Q: What does r2SCAN+rVV10 give for the removal of one surface atom as H2O(g) on initially bare monoclinic ZrO2(-111), after adsorbing 1.5 HBr per nm² (1.33 nm² cell) (remark: not checked against measurements; an upper bound)?
A: The lowest-energy removal cost among the sites examined, any ligands taken off the surface is 2.79 eV.

Task: estimate the r2SCAN on r2SCAN+rVV10 geometries result for a Zr atom (bonded to 3 N and 5 C) of intact adsorbed ZrCp(NMe2)3 on adsorbate-free Rh(111) (adsorbate coverage of 1.01 per nm²).
Answer: net Bader charge of the zirconium atom in the ground state 2.15 e, Bader atomic charge q(Zr) in the core-hole final state, hole charge counted 1.85 e and increase in the adsorbate's Bader electron population with the core hole (an overestimate of the charge transfer) 1.00

Task: estimate the scalar-relativistic LDA result for the isolated neutral C–Tl diatomic system (lowest potential curve found, separated-atom asymptote set to zero) (remark: not checked against measurements; lacks spin-orbit coupling, which matters here).
Answer: interaction energy at a separation of 0.8 Å 150.4 eV, interaction energy at a separation of 0.9 Å 91.30 eV, interaction energy at a separation of 1 Å 56.16 eV, interaction energy at a separation of 1.1 Å 34.42 eV, interaction energy at a separation of 1.2 Å 20.63 eV and interaction energy at a separation of 1.3 Å 11.78 eV

Task: estimate the rev-vdW-DF2//r2SCAN+rVV10 result for the reaction Ru(tmm)(CO)3 → Ru(tmm)(CO)2* + CO (Ru(tmm)(CO)3 = tricarbonyl(trimethylenemethane)ruthenium) at a full inhibitor layer of butylphosphonic acid (bound by BuPO3H2 + H* → PC4H10O3* + H2; 5.1 per nm²) on Si(100)-(2×1):H with one H per dimer atom (cell footprint 1.18 nm²) (remark: not checked against measurements; a surface atom is drawn up, over an unknown barrier; from a constrained structure, not a true saddle; its electronic state is in doubt; other bonds change too).
Answer: ΔE_TS (vs. separated reactants) 4.85 eV, E_TS − E_IS, with the adsorbed state as initial state (IS) 5.24 eV and shift of the transition-state energy by the inhibitor, inhibited less uninhibited surface, each at its best site 3.55 eV

Task: estimate the PBEsol on r2SCAN geometries result for the recoil ejection of F from the surface of initially bare TiN(100), then modified (N replaced by 3 F: 5.6 per nm²) (F bonded to 1 surface Ti atom and 0.02 Å lower than the highest atom, initial velocity along the outward normal, 0.71 nm² supercell, T = 0 K) (remark: not checked against measurements).
Answer: energy to remove a neutral F atom to infinity without relaxation 6.49 eV

Task: estimate the r2SCAN+rVV10 result for the short-circuited Pt/PbTiO3/Pt heterostructure (tetragonal P4mm film, all layers (001)-oriented) (25 cation planes thick, ending in TiO2, fcc Pt strained to fit the film, abrupt single-domain model, planes counted from the interface that the polarization points away from) (remark: not checked against measurements).
Answer: layer-averaged cation Bader charge (cation layer 7) 2.29 e, layer-averaged cation Bader charge (cation layer 8) 1.43 e, layer-averaged cation Bader charge (cation layer 9) 2.29 e, layer-averaged cation Bader charge (cation layer 10) 1.43 e, layer-averaged cation Bader charge (cation layer 11) 2.29 e and layer-averaged cation Bader charge (cation layer 12) 1.43 e

Q: What does r2SCAN-D4//PBE0-D3(BJ) give for the gas-phase reaction SiMe3(OMe) + NH3 → SiMe3(NH2) + MeOH (remark: not checked against measurements; the barrier from the reactants' complex may be much higher)?
A: The Δ‡H (one step, 298 K, from separated reactants) is 132.9 kJ/mol.

Q: What does ωB97M-V/SMD//B3LYP-D4 give for aqueous germanium–germanium bond oxidation in the GeH(OH)2–GeH3 cluster model of Ge with HO2⁻ as the oxidant (with 3 extra water molecules treated explicitly, 1 mol L⁻¹ etchant, oxidation via a multistep mechanism) (remark: this method missed its lab check; probably too high, as this functional overestimates saddles with a long O-O bond; ωB97M-V's barriers for Ge and SiGe are far above those from measured etch rates)?
A: The Gibbs free energy barrier at 25 °C (largest rise from the reactants or any preceding minimum) is 83.7 kJ/mol, the log10 of the reaction rate per bond in 1/s from the Eyring equation at 25 °C with 1 M etchant is -1.9 and the base-10 logarithm of the second-order rate constant per bond in L/(mol·s) from the Eyring equation at 25 °C and infinite dilution is -1.9.

Task: estimate the scalar-relativistic r2SCAN result for an isolated pair of neutral Mg and Nb atoms (lowest electronic state found, positive if the Nb end is positive).
Answer: electric dipole moment μ(r = 1.1 Å) 1.23 D, electric dipole moment μ(r = 1.2 Å) 1.49 D, electric dipole moment μ(r = 1.3 Å) 1.64 D, electric dipole moment μ(r = 1.4 Å) 1.81 D, electric dipole moment μ(r = 1.5 Å) 1.47 D and electric dipole moment μ(r = 1.6 Å) 1.42 D

Task: estimate the PBEsol + defect scattering theory result for Rh2Si (space group Pnma) (remark: not checked against measurements).
Answer: dilute-limit residual resistivity increase per at.% of excess Rh, off-stoichiometry accommodated by Rh antisites on the Si sublattice 55.0 micro-ohm cm

Task: estimate the r2SCAN+rVV10 result for the perovskite modification of LaScO3 (P21/m film in (001) orientation, strained +2% along both in-plane directions, a ≤ b in the pseudocubic basis) (remark: this method missed its lab check; r2SCAN+rVV10 missed a lab check of how strain shifts anatase's soft mode).
Answer: ω_soft (E ∥ a) 128 cm-1, frequency of the soft mode polarized along b 151 cm-1, frequency of the soft mode polarized along c 151 cm-1, ratio of the soft-mode dielectric strength to the ionic permittivity along a 0.57, fractional soft-mode contribution to ε_ion along b 0.43 and fraction of the c-axis ionic permittivity due to the soft mode 0.16

Task: estimate the HSE06 result for a S dopant on an O site in rutile GeO2 (uncharged).
Answer: S–Ge interatomic distance (2 closest Ge neighbours) 2.12 Å, radial force constant k_r between S and each of its 2 nearest Ge neighbours 17.4 eV/Å², distance between S and its 3rd closest Ge neighbor 2.12 Å and S–Ge stretching force constant for the 3rd nearest Ge atom 16.4 eV/Å²

Task: estimate the PBE0-D3(BJ) result for the gas-phase reaction In(nBu)Cl2 → InHCl2 + C4H8 (C4H8: 1-butene) (remark: not checked against measurements).
Answer: reaction enthalpy at 298 K 121.3 kJ/mol and entropy of reaction, ΔS_rxn (T = 298 K, P = 1 bar) 159 J/(mol K)

Task: estimate the r2SCAN-D4//ωB97X-D3(BJ) result for the gas-phase dissociative electron attachment e⁻ + AlCl2(OMe) → AlCl2 + OCH3⁻ (remark: not checked against measurements).
Answer: E_th (thermochemical, 0 K) 3.14 eV

Q: What does a mean-field microkinetic model on rev-vdW-DF2 (worse than guessing on published processes) give for ruthenium thermal ALD on Ru(0001), precursor Ru3(CO)12, second reactant O3, third reactant H2 (doses: 10 Pa for 2 s then 100 Pa for 10 s then 100 Pa for 10 s, with 5 s purges) (remark: this model missed its lab check; the model has no sink for the precursor's carbon, so any that stays limits growth; rests on which adsorbates are assumed to crowd each other; the film may be impure)?
A: The onset temperature of the ALD window in a scan from 50 to 400 °C is 50 °C.

Q: What does LAK + Boltzmann transport with a constant relaxation time give for Ti3O (space group P312) (r2SCAN lattice parameters and atomic positions) (remark: the same calculation in r2SCAN missed its lab check on Hall coefficients for a constant mean free path; a component's sign depends on the scattering that is assumed)?
A: The ordinary Hall coefficient for B ∥ a and ω_cτ ≪ 1 at 295 K (R_H < 0 for electrons) is -0.057 ×10⁻¹⁰ m³/C, the ordinary weak-field Hall coefficient at 295 K with the field along the c axis (negative for electron-like carriers) is 2.12 ×10⁻¹⁰ m³/C and the ordinary ⟨R_H⟩ (295 K, B → 0, orientation average) is 0.668 ×10⁻¹⁰ m³/C.